First-principles data

Crystal, Symmetry, System, Theory, Remark, Result, measured
Th3Sb4, I-43d, -, HSE06, -, calculated largest gap near E_F 0.239 eV; calculated energy gap between occupied and unoccupied states 0.239 eV, -
SrGeOSe2, P212121, -, HSE06, -, calculated largest gap near E_F 3.499 eV; calculated energy gap between occupied and unoccupied states 3.499 eV, band gap = 3.16 eV (orthorhombic)
BeLa3AlS7, P63, -, AM05, -, calculated largest gap near E_F 2.177 eV; calculated energy gap between occupied and unoccupied states 2.177 eV, -
MoO2, R3m, "oxygen-site selenium (site 1 of 2), 1/24 substitution", TM, -, calculated largest gap near E_F 0.633 eV; calculated energy gap between occupied and unoccupied states 0.633 eV, -
Sb4STe5, Pm, "Br substituting for Te (site 2 of 5), 1 in 20", HSE06+D3(BJ), -, calculated largest gap near E_F 0.597 eV; calculated energy gap between occupied and unoccupied states 0.000 eV, -
Ti4Pt4GeSi3, I-42m, "neutral interstitial copper atom, 24-atom host supercell", HSE06, -, calculated largest gap near E_F 1.328 eV; calculated energy gap between occupied and unoccupied states 0.000 eV, -
Zr3Pt4Sb4, I-42m, "neutral Zr-on-Sb antisite (4-fold site), 33-atom cell", HSE06, -, calculated largest gap near E_F 0.806 eV; calculated energy gap between occupied and unoccupied states 0.000 eV, -
SrAg2SiTe4, I222, "silicon-site antimony, 1/4 substitution", HSE06, -, calculated largest gap near E_F 0.562 eV; calculated energy gap between occupied and unoccupied states 0.000 eV, -
TiFeIrGa, F-43m, -, r²SCAN, -, calculated largest gap near E_F 0.244 eV; calculated energy gap between occupied and unoccupied states 0.244 eV, -
rutile SnO2, P42/mnm, "tin-site sodium, dopant: Na, 12.5%", DD-r²SCANH, doubtful, calculated largest gap near E_F 0.990 eV, "undoped SnO2 (tetragonal, P42/mnm): band gap = 3.6 eV"
ScIn6AlN8, C2/m, -, PBE0, -, calculated largest gap near E_F 2.431 eV; calculated energy gap between occupied and unoccupied states 2.431 eV, -
Sr2PbO4-type Cd2SnO4, -, -, TPSSh, -, calculated largest gap near E_F 1.466 eV; calculated energy gap between occupied and unoccupied states 1.466 eV, -
NaVO2F2, P21, "sodium-site potassium, 1/4 substitution", DD-RSH-CAM, -, calculated largest gap near E_F 6.276 eV; calculated energy gap between occupied and unoccupied states 6.276 eV, -
MgSn2O5, Cmc21, -, GW (G0W0@r²SCAN), -, calculated largest gap near E_F 4.000 eV; calculated energy gap between occupied and unoccupied states 4.000 eV, -
ZrSn3S7Se, P1, -, HSE06+D3(BJ), -, calculated largest gap near E_F 0.736 eV; calculated energy gap between occupied and unoccupied states 0.736 eV, -
In2GaPAs2, Pm, "neutral indium on the gallium site (next to 3 As and 1 P), 24-atom host supercell", GW (G0W0@r²SCAN), -, calculated largest gap near E_F 0.710 eV; calculated energy gap between occupied and unoccupied states 0.710 eV, -